First-principles data

When CrLiBr4 [P2/m, #10] is calculated with r2SCAN+U+rVV10, the average Li vibrational frequency ω_av is 263 cm⁻¹, the average Cr vibrational frequency ω_av is 229 cm⁻¹ and the average Br vibrational frequency ω_av is 120 cm⁻¹.
When SrMn2(P2O7)2 [P-1] is calculated with r2SCAN+U, the average Sr vibrational frequency ω_av is 118 cm⁻¹, the average Mn vibrational frequency ω_av is 286 cm⁻¹, the average P vibrational frequency ω_av is 639 cm⁻¹ and the average O vibrational frequency ω_av is 519 cm⁻¹.
We ran r²SCAN on barium disilicate [C2/c, #15] and found that its average Ba vibrational frequency ω_av is 91 cm⁻¹, its average Si vibrational frequency ω_av is 598 cm⁻¹ and its average O vibrational frequency ω_av is 499 cm⁻¹.
We ran r²SCAN on Ag2BiAlS4 [Pmn21] and found that its average Ag vibrational frequency ω_av is 66 cm⁻¹, its average Bi vibrational frequency ω_av is 73 cm⁻¹, its average Al vibrational frequency ω_av is 324 cm⁻¹ and its average S vibrational frequency ω_av is 234 cm⁻¹.
When CaCo(CO3)2 [R-3] is calculated with r2SCAN+U, the average Ca vibrational frequency ω_av is 212 cm⁻¹, the average Co vibrational frequency ω_av is 200 cm⁻¹, the average C vibrational frequency ω_av is 1012 cm⁻¹ and the average O vibrational frequency ω_av is 520 cm⁻¹.
We ran r2SCAN+rVV10 on AlIn2Sb3 [I-4m2, #119] and found that its average In vibrational frequency ω_av is 117 cm⁻¹, its average Al vibrational frequency ω_av is 264 cm⁻¹ and its average Sb vibrational frequency ω_av is 122 cm⁻¹.
We ran r²SCAN on AuSrO2 [C2/m, #12] and found that its average Sr vibrational frequency ω_av is 128 cm⁻¹, its average Au vibrational frequency ω_av is 119 cm⁻¹ and its average O vibrational frequency ω_av is 400 cm⁻¹.
When Nb3SeBr7 [P3m1, #156] is calculated with r2SCAN+rVV10, the average Nb vibrational frequency ω_av is 204 cm⁻¹, the average Se vibrational frequency ω_av is 190 cm⁻¹ and the average Br vibrational frequency ω_av is 135 cm⁻¹.
When Ni4Fe3 [Immm, #71] is calculated with r²SCAN, the average Fe vibrational frequency ω_av is 209 cm⁻¹ and the average Ni vibrational frequency ω_av is 199 cm⁻¹.
When A15 AuZr3 [Pm-3n, #223] is calculated with r²SCAN, the average Zr vibrational frequency ω_av is 143 cm⁻¹ and the average Au vibrational frequency ω_av is 88 cm⁻¹.
When BT2 [Pnma, #62] is calculated with r²SCAN, the average Ba vibrational frequency ω_av is 100 cm⁻¹, the average Ti vibrational frequency ω_av is 339 cm⁻¹ and the average O vibrational frequency ω_av is 418 cm⁻¹.
We ran r2SCAN+U on CuCoV4O12 [P1] and found that its average Cu vibrational frequency ω_av is 179 cm⁻¹, its average Co vibrational frequency ω_av is 192 cm⁻¹, its average V vibrational frequency ω_av is 401 cm⁻¹ and its average O vibrational frequency ω_av is 427 cm⁻¹.
When Mn3MgO7 [R-3, #148] is calculated with r2SCAN+U, the average Mg vibrational frequency ω_av is 324 cm⁻¹, the average Mn vibrational frequency ω_av is 346 cm⁻¹ and the average O vibrational frequency ω_av is 494 cm⁻¹.
When MgAgLaTe3 [P21/m, #11] is calculated with r2SCAN+rVV10, the average Ag vibrational frequency ω_av is 90 cm⁻¹, the average La vibrational frequency ω_av is 96 cm⁻¹, the average Mg vibrational frequency ω_av is 173 cm⁻¹ and the average Te vibrational frequency ω_av is 97 cm⁻¹.
We ran r²SCAN on CaBe2Ge2-type Co2UP2 and found that its average U vibrational frequency ω_av is 104 cm⁻¹, its average Co vibrational frequency ω_av is 221 cm⁻¹ and its average P vibrational frequency ω_av is 313 cm⁻¹.
When CoBaO2 [P3121, #152] is calculated with r2SCAN+U, the average Ba vibrational frequency ω_av is 99 cm⁻¹, the average Co vibrational frequency ω_av is 207 cm⁻¹ and the average O vibrational frequency ω_av is 336 cm⁻¹.